r2SCAN shifted to the HSE06 gap gives Al2S3 (R-3c) a RI at 589 nm (polarization ⊥ c) of 2.62 and a refractive index n_c at 589 nm of 2.65.
r2SCAN meta-GGA predicts that the Y-Mg-Al compound YMg₂Al (No. 216) has an interband part of Im ε(ω) at a photon energy of 0.5 eV of 74, an interband part of Im ε(ω) at a photon energy of 0.75 eV of 89, an interband part of Im ε(ω) at a photon energy of 1 eV of 39, an interband part of Im ε(ω) at a photon energy of 1.25 eV of 15, an interband part of Im ε(ω) at a photon energy of 1.5 eV of 13 and an interband part of Im ε(ω) at a photon energy of 2 eV of 25.
r2SCAN meta-GGA gives the Zr-Pt-Ga compound ZrPt₅Ga (No. 123) a NN Pt–Ga separation of 2.54 angstrom and a NN Zr–Pt separation of 2.83 angstrom.
r2SCAN+rVV10 gives Li₃CmI₆ (No. 5) a Cm local moment m_Cm of 6.82 μ_B.